Calculated properties

AM05 gives GaZnScO4 [#160] a calculated bandgap energy of 1.8 eV.